Computed values

compound; case; functional; remark; BE(C 1s) relative to E_vac of the surface prior to adsorption (single-line experimental calibration) [eV]
(101) face of alpha-cristobalite SiO₂ with 2.4 O-bound trimethylsilyl groups and 2.4 OH groups per square nanometre; "C atom (in C5H2F6O2; bonded to O and 2 C, and to C of the surface) of reacted hexafluoroacetylacetone (enol) (turned into C6H5F6O2 (with CH3 from the slab, on Si)), coverage 0.61 per nm²"; r²SCAN ΔSCF on r²SCAN+rVV10 geometries; "its lab check passed, but had no case like this; one of several forms of this termination; other products may be lower"; 292.40